DFT results

Task: estimate the ωB97M(2) with measured sublimation enthalpies and rev-vdW-DF2's formation energy of the solid result for the reaction Ti(CH3)Cl3(g) + 2 SiCl4(g) + 6 H2(g) → TiSi2(s) + CH4(g) + 11 HCl(g) (remark: the same calculation in ωB97M-V missed its lab check).
Answer: Δ_rH(298 K) 6.59 eV

Q: What does r²SCAN+rVV10 give for the reaction F* + H* → HF(g) (recombinative desorption) at the two atoms of one dimer (Si-F and Ge-H) on otherwise clean Si(001)-2×1 (computational cell spanning 2.36 nm^2) (remark: its k-points omit Γ, so the gap may be too wide)?
A: The calculated thin-slab band gap with surface states for the starting surface is 0.63 eV, the calculated E_gap (thin slab, incl. surface states, TS) is 0.63 eV and the calculated electronic gap of the thin slab model with its surface states following the reaction and release of any volatile product is 0.58 eV.

Q: What does unimolecular rate theory on PBE0-D3(BJ) give for gaseous AlH2(hfac) (10 Pa in 100 Pa of N2, hfac: hexafluoroacetylacetonate) (remark: the same calculation in ωB97M-V missed its lab check on main-group rates)?
A: The log10(k_max / s⁻¹) for total one-step unimolecular decomposition at 100 °C, with k_max an upper bound is -19.7, the log10(k_max / s⁻¹) for total one-step unimolecular decomposition at 200 °C, with k_max an upper bound is -12.1, the log10(k_max / s⁻¹) for total one-step unimolecular decomposition at 300 °C, with k_max an upper bound is -7.1, the log10(k_max / s⁻¹) for total one-step unimolecular decomposition at 400 °C, with k_max an upper bound is -3.6 and the temperature at which the upper bound on the total single-step unimolecular decomposition rate constant reaches 0.01 s⁻¹ is 460 °C.

Task: estimate the detailed balance with unit sticking on optB88-vdW//rev-vdW-DF2 result for CH₃C(CH₂)CH₃ on the (110) surface of molybdenum (remark: the same calculation in rev-vdW-DF2 missed its lab check on binding energies).
Answer: base-10 logarithm of the desorption rate constant in s⁻¹ at 200 °C 1.4, base-10 logarithm of the desorption rate constant in s⁻¹ at 300 °C 4.2 and base-10 logarithm of the desorption rate constant in s⁻¹ at 400 °C 6.2

Task: estimate the B2GP-PLYP-D3(BJ)//ωB97X-D3(BJ) result for gaseous Hf(NH3) (name: amminehafnium) (remark: the singlet is spin-contaminated, so the true gap is probably about twice this).
Answer: S–T gap E_singlet − E_triplet (without ZPVE) 0.30 eV

Q: What does ωB97X-D3(BJ) give for gaseous IrCl3 (name: iridium trichloride)?
A: The shortest centre–ligand Ir–Cl bond distance is 2.178 Å, the largest Ir–Cl separation between centre and ligand is 2.183 Å, the minimum bond angle θ(Cl–Ir–Cl) is 103 ° and the max. bond angle Cl-Ir-Cl is 154 °.

Task: estimate the HSE06 on r²SCAN geometries result for an O atom (bonded to 3 In and 1 Zn; to 2 In and 2 Zn without the defect; 2.92 Å from the defect) at an O vacancy holding one H (charge -1; as H on metal; the missing O was bonded to 2 In, 1 Ga and 1 Zn; nearest metals In at 1.6 Å, In at 2.0 Å, Zn at 2.2 Å, Ga at 3.3 Å and Ga at 3.4 Å) in InGaZnO₄ in the amorphous phase (remark: such values missed their lab check; a learned potential made the glass; metals trap two of the electrons, and in HSE06 such forms are almost never as stable as charge +1).
Answer: ¹⁷O quadrupole coupling C_Q (eQV_zz/h) -2.47 MHz

Task: estimate the B2GP-PLYP-D3(BJ)//ωB97X-D3(BJ) result for the gas-phase dissociation GeCl3(OiPr) → GeCl3 + OiPr (remark: not checked against measurements).
Answer: BDE(0 K) 3.82 eV

Q: What does HISS give for substitutional aluminum (Al_Ga) with additional fluorine near the a-Al₂O₃/a-InGaZnO₄ heterointerface (2.2 Å deep in a-InGaZnO₄, measured from interface 1) (remark: one site in one model; an unsure charge correction; the same calculation in HSE06 missed its lab check)?
A: The (+1/-1) charge transition level above the VBM of amorphous InGaZnO₄ is 1.65 eV.

Q: What does HSE06 on r²SCAN geometries give for the prismatic SF lying in the (11-20) plane of GaN (P6₃mc) (rigid-body shift (1/2)[1-101]) (remark: not checked against measurements)?
A: The fault energy per unit area is 998 mJ/m².

Q: What does PBEsol on rescaled r²SCAN geometries (VASP) give for In_Si at the ISF on the (111) plane in Si (Fd-3m) (charge state 0, carrier included as in heavily doped material, relative to the bulk site) (remark: not checked against measurements)?
A: The E_site at d = 0.4 Å from the fault center (hexagonal layer) is -0.177 eV and the E_site at d = 2.8 Å from the fault center (hexagonal layer) is -0.120 eV.

Q: What does HSE06 ΔSCF on r²SCAN+rVV10 geometries give for a Cl atom (bonded to Al; accepting an H bond from N; one of 2 alike) of intact adsorbed AlMeCl2 on β-Si₃N₄(0001) termination carrying 6.0 NH₂ + 6.0 NH per nm² (surface concentration Γ = 0.67 nm⁻²) (remark: not checked against measurements)?
A: The core-level Cl 2p3/2 binding-energy shift (relative to Cl bonded to Al in gaseous AlMeCl2) is -3.00 eV.

Q: What does one-shot HSE06 on r²SCAN+rVV10 orbitals and geometries give for a slab model of the monoclinic HfO₂ (-111) surface (P21/c, free-standing, 2 cation layers) (adsorbate density 4 H₂O/44 Å² on each face) (remark: not checked against measurements; some molecules are loosely bound and turn easily; sensitive to the arrangement of H)?
A: The change in ionization potential relative to the bare film (from the bulk VBM, averaged over both surfaces) is -1.73 eV.

Q: What does r²SCAN+rVV10 give for the reaction Si-C + H2O → Si-OH + H-C of one molecule with one Si-C bond in carbon-bridged OSG (SiCOH) with bridging CH₂:O = 1:3 (model Si₃₂C₁₆O₄₈H₃₂) (at the saddle point for cleavage of one 1.84 Å bond selected for a low-lying TS, attacked Si coordinated to 2 O and 2 C, departing C to 2 H and 2 Si at 105°, 113° and 122° relative to that bond) (remark: the glass is a bond-switching model)?
A: The Bader atomic charge Q of the attacked silicon centre is 3.08 e, the net Bader charge on the departing C is -1.32 e, the atoms-in-molecules (AIM) net charge of the molecule's oxygen is -1.38 e and the transferred-H Bader charge is 0.46 e.

Task: estimate the HSE06 result for (O₂)_i in a-InZnO (In:Zn = 1:2) (mean for sites next to voids, Fermi energy at the conduction band edge, with respect to gaseous O₂) (remark: a learned potential made the glass; not checked against measurements, and a related check on crystals missed; without dispersion).
Answer: formation energy at charge 0 1.36 eV, formation energy at charge -1 0.64 eV and formation energy at charge -2 0.27 eV

Q: What does RPBE-D3//r²SCAN+rVV10 give for SiF₄ on partially silylated alpha-cristobalite SiO₂(101) with 2.4 OSiMe3 and 2.4 OH per nm² (coverage 0.61 per nm², reacted: split into SiCH3F3 (with CH3 from the surface, unbound) and F (on Si), 1 Si-F bond opened) (remark: not checked against measurements; one of several forms of this termination; other products may be lower)?
A: The reactive adsorption energy from the gas (negative if exothermic) is -0.86 eV.